Calculations on RbNa<sub>4</sub>I<sub>5</sub> (space group C2/m, no. 12) with r2SCAN+rVV10 yield a formation enthalpy of -1.50 eV/atom.